Task: estimate the r²SCAN result for orthorhombic ScTaP (Pnma, orthorhombic).
Answer: vibrational free energy F<sub>vib</sub> at T = 50 K 42 meV per atom, vibrational free energy F<sub>vib</sub> at T = 100 K 41 meV per atom, vibrational free energy F<sub>vib</sub> at T = 200 K 28 meV per atom, vibrational free energy F<sub>vib</sub> at T = 298 K 6 meV per atom, vibrational free energy F<sub>vib</sub> at T = 600 K -103 meV per atom and vibrational free energy F<sub>vib</sub> at T = 1000 K -306 meV per atom

Task: estimate the r²SCAN result for cubic Mg<sub>6</sub>Ni<sub>16</sub>As<sub>7</sub> (Fm-3m, cubic).
Answer: vibrational free energy F<sub>vib</sub> at T = 50 K 34 meV per atom, vibrational free energy F<sub>vib</sub> at T = 100 K 31 meV per atom, vibrational free energy F<sub>vib</sub> at T = 200 K 15 meV per atom, vibrational free energy F<sub>vib</sub> at T = 298 K -12 meV per atom, vibrational free energy F<sub>vib</sub> at T = 600 K -138 meV per atom and vibrational free energy F<sub>vib</sub> at T = 1000 K -363 meV per atom

Q: What does r²SCAN+U give for monoclinic Sr<sub>2</sub>FeSbO<sub>6</sub> (P2<sub>1</sub>/c, monoclinic)?
A: The vibrational free energy F<sub>vib</sub> at T = 50 K is 59 meV per atom, the vibrational free energy F<sub>vib</sub> at T = 100 K is 57 meV per atom, the vibrational free energy F<sub>vib</sub> at T = 200 K is 46 meV per atom, the vibrational free energy F<sub>vib</sub> at T = 298 K is 27 meV per atom, the vibrational free energy F<sub>vib</sub> at T = 600 K is -68 meV per atom and the vibrational free energy F<sub>vib</sub> at T = 1000 K is -250 meV per atom.

Q: What does r²SCAN+rVV10 give for CdZnTe2 (P-4m2)?
A: The vibrational free energy F<sub>vib</sub> at T = 50 K is 20 meV per atom, the vibrational free energy F<sub>vib</sub> at T = 100 K is 12 meV per atom, the vibrational free energy F<sub>vib</sub> at T = 200 K is -17 meV per atom, the vibrational free energy F<sub>vib</sub> at T = 298 K is -57 meV per atom, the vibrational free energy F<sub>vib</sub> at T = 600 K is -225 meV per atom and the vibrational free energy F<sub>vib</sub> at T = 1000 K is -508 meV per atom.

Q: What does r²SCAN give for Ag3PO4 (Pmn21)?
A: The vibrational free energy F<sub>vib</sub> at T = 50 K is 62 meV per atom, the vibrational free energy F<sub>vib</sub> at T = 100 K is 57 meV per atom, the vibrational free energy F<sub>vib</sub> at T = 200 K is 39 meV per atom, the vibrational free energy F<sub>vib</sub> at T = 298 K is 12 meV per atom, the vibrational free energy F<sub>vib</sub> at T = 600 K is -106 meV per atom and the vibrational free energy F<sub>vib</sub> at T = 1000 K is -318 meV per atom.

Task: estimate the r²SCAN result for tetragonal tribarium silicate (Ba<sub>3</sub>SiO<sub>5</sub>) (I4/mcm, tetragonal).
Answer: vibrational free energy F<sub>vib</sub> at T = 50 K 57 meV per atom, vibrational free energy F<sub>vib</sub> at T = 100 K 53 meV per atom, vibrational free energy F<sub>vib</sub> at T = 200 K 37 meV per atom, vibrational free energy F<sub>vib</sub> at T = 298 K 13 meV per atom, vibrational free energy F<sub>vib</sub> at T = 600 K -99 meV per atom and vibrational free energy F<sub>vib</sub> at T = 1000 K -304 meV per atom

Q: What does r²SCAN+U give for monoclinic Fe(TeO<sub>3</sub>)F (P2<sub>1</sub>/c, monoclinic)?
A: The vibrational free energy F<sub>vib</sub> at T = 50 K is 62 meV per atom, the vibrational free energy F<sub>vib</sub> at T = 100 K is 60 meV per atom, the vibrational free energy F<sub>vib</sub> at T = 200 K is 50 meV per atom, the vibrational free energy F<sub>vib</sub> at T = 298 K is 32 meV per atom, the vibrational free energy F<sub>vib</sub> at T = 600 K is -60 meV per atom and the vibrational free energy F<sub>vib</sub> at T = 1000 K is -239 meV per atom.

Q: What does r²SCAN give for monoclinic Sr<sub>2</sub>PrSbO<sub>6</sub> (P2<sub>1</sub>/c, monoclinic)?
A: The vibrational free energy F<sub>vib</sub> at T = 50 K is 55 meV per atom, the vibrational free energy F<sub>vib</sub> at T = 100 K is 53 meV per atom, the vibrational free energy F<sub>vib</sub> at T = 200 K is 41 meV per atom, the vibrational free energy F<sub>vib</sub> at T = 298 K is 20 meV per atom, the vibrational free energy F<sub>vib</sub> at T = 600 K is -81 meV per atom and the vibrational free energy F<sub>vib</sub> at T = 1000 K is -272 meV per atom.